First-principles data

## the reaction (EtCp)* → cyclo[C(CHCH3)CHCHCHCH]* + H* on Ru(10-11)
rev-vdW-DF2 results
remark: not checked against measurements
reaction energy for separately adsorbed reactants and products: -0.62 eV